First-principles data

ordered ZnS$_{0.6}$Se$_{0.2}$Te$_{0.2}$ (No. 160), (0001) plane strained biaxially by -3.6% by LDA => theoretical band gap 0.00 eV